TiSi₂ [Cmcm], substitutional antimony on the titanium site (Sb(Ti)), Δμi ≤ 0 and vacancy E_f ≥ 0 as the only bounds on the rich limits, no limits from other compounds
functional: r2SCAN meta-GGA
remark: not checked against measurements
solution energy of Sb under Ti-rich conditions, relative to bulk Sb: 6.49 eV
solution energy of Sb under Si-rich conditions, relative to bulk Sb: 5.08 eV

Ni₃Si [Pm3̄m], substitutional germanium on the silicon site (Ge(Si))
functional: PBEsol on r2SCAN geometries
remark: not checked against measurements
defect formation energy of dissolved Ge, chemical potentials fixed by bulk Ge and bulk Si: 0.78 eV

Ti₂AlN [P6₃/mmc], one O atom captured by the Al monovacancy, vacancy creation plus O insertion beside 3 Ti, H₂O dissociating to supply O and give off H₂, removed Al at the pure element's chemical potential
functional: r2SCAN meta-GGA
remark: not checked against measurements
solution energy without ZPE correction: 1.31 eV
ZPE-corrected solution energy: 1.08 eV